At the GGA-PBEsol level, BaCaBiBr (space group R-3m, rhombohedral) shows a static dielectric constant of 11.4.
At the GGA-PBEsol level, AgIn3P2Se2 (space group P-4m2, tetragonal) shows a volume of 26.3 Å³/atom.
According to HSE06+D3, Al2SeSCl2 (space group Pm, monoclinic) (+1.2% strain applied along the [010] axis) has a calculated smallest direct gap of 4.644 eV, a median energy of the optical transitions of 8.861 eV, an energy relative to the unstrained cell of 0.857 meV/atom and a uniaxial stress, positive in tension of 0.891 GPa.
According to HSE, CuPtPd4Au2 (space group I4/mmm, tetragonal) has a calculated band gap of 0.00 eV.
According to r2SCAN+rVV10, PbFe2F6 (space group P-31m, trigonal) (remark: doubtful: it includes the strain energy of another functional's geometry) has a formation energy of -2.41 eV/atom.
At the BLYP level, ZrIrCo4 (space group F-43m, cubic) (+0.5% strain applied along the [001] axis) shows a calculated band gap of 0.00 eV.
At the HSE level, Ni2SnCuIn2 (space group P-6m2, hexagonal) shows a density of states within about 0.2 eV of the Fermi level of 0.393 states/eV per atom.
At the GGA-PBEsol level, InAs4Al2N7 (space group R3m, rhombohedral) shows a volume of 14.5 Å³/atom.
According to r²SCAN, NbVPt6 (space group P4/mmm, tetragonal) has a density of states within about 0.2 eV of the Fermi level of 0.540 states/eV per atom, a spin polarisation near the Fermi level of 66.88 % and a largest spin moment on one atom of 2.004 μB.
At the PET-OMat-S (machine-learned potential) level, Zr2PtIr3Si4 (space group P-4m2) shows a volume of 16.0 Å³/atom.
At the HSE level, PtAs (space group P6_3/mmc, hexagonal) shows a formation energy of -0.34 eV/atom.
According to GGA-PBEsol, Ta2Ti3C2N3 (space group P3m1, trigonal) has a volume of 10.3 Å³/atom.
According to HISS, C6H6S6 (space group P2_1/c, monoclinic) has a calculated band gap of 4.00 eV.
At the MACE-MPA-0 (machine-learned potential) level, Sr2CuO2ClBr (space group I4mm, tetragonal) shows a bulk modulus of 49 GPa.
At the GGA-PBEsol level, FeCo4Sn (space group C2/m, monoclinic) shows a mean distance from the Sn site to its 14 nearest neighbours of 2.744 Å.
At the GGA-PBEsol level, Mg2CuGaSe4 (space group I-4, tetragonal) (under 6 GPa) shows a median energy of the optical transitions of 5.402 eV.
At the Stillinger-Weber (force field) level, Cd7HgS6Se2 (space group P3m1, trigonal) (remark: without LO-TO splitting) shows a highest zone-center phonon of 377 cm-1.
According to LDA, ZrTiVN3 (space group P3m1, trigonal) ((11-20) in-plane biaxial strain of -4.5%) has a calculated band gap of 0.00 eV.
At the r²SCAN level, CoCu7 (space group P-6m2) shows a magnetic moment of 0.26 μB/atom.
At the GGA-PBEsol level, Bi2PbO5 (space group Cmc2_1, orthorhombic) shows a calculated smallest direct gap of 1.133 eV.
At the r²SCAN level, CuO (space group R3m, rhombohedral) ((0001) in-plane biaxial strain of +2.4%) shows a density of states within about 0.2 eV of the Fermi level of 1.258 states/eV per atom, an energy relative to the unstrained cell of 5.521 meV/atom and a mean in-plane stress, positive in tension of 3.588 GPa.
At the GGA-PBEsol level, Ti5C4N (space group Immm) shows a density of states within about 0.2 eV of the Fermi level of 0.205 states/eV per atom.
At the r²SCAN level, Sr2Pt3AuGa4 (space group P-4m2, tetragonal) shows a formation energy of -0.86 eV/atom.
At the HSE level, Li3BiSe4 (space group I-42m) shows a calculated band gap of 1.41 eV.